Calculated properties

Ca2LaGaCu2Se6 (Pm, No. 6)
functional: HSE06
density: 5.159 g/cm³
mean distance to the nearest neighbour: 2.647 Å
lattice constant a: 8.385 Å
lattice constant b: 4.005 Å
lattice constant c: 8.736 Å
β of the conventional cell: 102.5 °

Zr4GaB (P4/mcc, No. 124)
functional: r2SCAN
volume: 18.4 Å³/atom